Computed values

rhombohedral CuBiSeTe in R3̄m
functional: DFT (LDA)
remark: doubtful: it includes the strain energy of another functional's geometry
formation energy: -0.1 eV per atom

rhombohedral PbMgSSe in R3̄m
functional: DFT (r2SCAN)
volume per atom: 23 Å3/atom

Sr2Cu2ZrSe5 in C2/m, -1.5% uniaxial strain along [010]
functional: SevenNet-l3i5 (machine-learned potential)
volume per atom: 24 Å3/atom

tetragonal Li₂MnCl₄ in I4̄
functional: DFT (r2SCAN)
remark: doubtful
electron effective mass: 7.66 m0

triclinic C₇H₉NO₆S in P1̄
functional: PBEsol+D3
calculated direct band gap: 3.294 eV

tetragonal ordered AlSb₀.₅P₀.₅ in I4̄2d, at 0.5 GPa
functional: hybrid DFT (HSE06)
length of lattice vector a: 9.971 angstrom
lattice parameter c: 8.234 angstrom
crystal density: 3.354 g/cm^3
average nearest-neighbor distance: 2.446 angstrom
minimum distance from Al to its nearest neighbors: 2.393 angstrom
d_max from Al to its first coordination shell: 2.619 angstrom

monoclinic AuAg₂Bi₄ in C2/m
functional: DFT (r2SCAN)
volume per atom: 27 Å3/atom

rhombohedral InF₃ in R3̄c, +1.5% biaxial strain in the (0001) plane
functional: optB88-vdW
strain energy: 0.074 meV atom⁻¹
mean in-plane stress σ∥ (positive = tensile): 0.218 GPa

tetragonal Ti₂Co₄CuRh in P4/mmm
functional: PBEsol+DMFT
largest lasting magnetic moment of any d shell in the paramagnetic regime: 0.343 Bohr magnetons
highest instantaneous on-site magnetic moment of the d electrons: 1.622 Bohr magnetons
quasiparticle mass enhancement: 1.556

rhombohedral LuY₂Fe₉ in R3̄m
functional: DFT-PBEsol
density of states N(E) averaged over approximately EF ± 0.4 eV: 1.051 states/eV per atom
degree of spin polarisation around EF: -11.72 %
highest spin moment of any atom: 1.873 Bohr magnetons

trigonal MgCu₇S₅Se₃ in P3m1, +1.5% biaxial strain in the (0001) plane, other dimensions held
functional: hybrid DFT (HSE06)
calculated bandgap: 0.0 eV

trigonal Li₁₄Mn₂O₉ in P3̄, +2% biaxial strain in the (0001) plane
functional: AM05
total magnetic moment per atom: 0.4 μB/atom

Ba2Nb5O9 in P4/mmm
functional: rMS-RPBEl
density of states N(E) averaged over approximately EF ± 0.4 eV: 0.186 states/eV per atom

tetragonal K₂LaNb₅O₁₅ in P4/mbm, -3.6% biaxial strain in the (001) plane, other dimensions held
functional: CHGNet 0.3.0+D3(BJ) (machine-learned potential)
strain energy: 39.05 meV atom⁻¹
mean in-plane stress σ∥ (positive = tensile): -12.70 GPa

triclinic C₁₂H₁₂N₂S₂ in P1̄, at 3 GPa
functional: HSE06+D3
volume per atom: 9 Å3/atom

orthorhombic LiCN in Pnma, +1.2% shear strain between [001] and [010]
functional: r2SCAN0
calculated bandgap: 8.4 eV

orthorhombic TaFe₂B₄ in Immm
functional: DFT-PBEsol
total magnetic moment per atom: 0.3 μB/atom

Mg3Pd4Sn2 in P-3m1
functional: r2SCAN-L
volume per atom: 17 Å3/atom

wurtzite InAs, +3% uniaxial strain along [0001]
functional: DFT (r2SCAN)
length of lattice vector a: 4.288 angstrom
lattice parameter c: 7.296 angstrom
crystal density: 5.425 g/cm^3
average nearest-neighbor distance: 2.652 angstrom
minimum distance from As to its nearest neighbors: 2.652 angstrom
d_max from As to its first coordination shell: 2.695 angstrom
experiment: unstrained InAs (cubic, F-43m): density = 5.67 g/cm³ (298 K); unstrained InAs (wurtzite, P63mc): a = 4.274 Å

rhombohedral V₄Cr in R3̄m, -3% uniaxial strain along [0001]
functional: DFT-PBEsol
density of states N(E) averaged over approximately EF ± 0.2 eV: 1.461 states/eV per atom
strain energy: 4.238 meV atom⁻¹
σ (uniaxial, tension positive): -2.867 GPa

orthorhombic Li₂MgBr₄ in Cmmm, -0.8% uniaxial strain along [010]
functional: DFT (r2SCAN)
calculated direct band gap: 5.436 eV

cubic Sr₂HfPtO₆ in Fm3̄m, at 10 GPa
functional: LAK
direction-averaged hole mass mh (harmonic mean): 1.619 m0

HgSnAs in C2
functional: DFT (r2SCAN)
volume per atom: 28 Å3/atom

rhombohedral LuSiO in R3̄m
functional: DFT-PBEsol
remark: doubtful
electron effective mass: 0.73 m0